First-principles data

Crystal  System  Theory  Remark  Hopping barrier to a neighbouring vacant Ti site [eV]
Zn substituting for Ti in amorphous Ti35Al15N50  mean over sites  PBEsol on r2SCAN geometries  not checked against measurements; a learned potential made the glass; other atoms move most in some hops; only 2 sites gave a value; sites were chosen for an easy hop of the host's atom  0.52